DFT results

Within HSE06, F_{O}-Y_{Zr} in monoclinic ZrO2 (P21/c) (charge +1, spin 1/2, on the O site with 3 Zr at a mean 2.09 Å, about C1 symmetry, nucleus: Zr with 7 O at 2.05 to 2.28 Å, 2.18 Å from the atom with the most spin) (remark: the isotropic part is numerically unsure by about 3 MHz; the isotropic part lacks core polarization) is found to have an isotropic hyperfine parameter a for zirconium-91 of 10.4 MHz.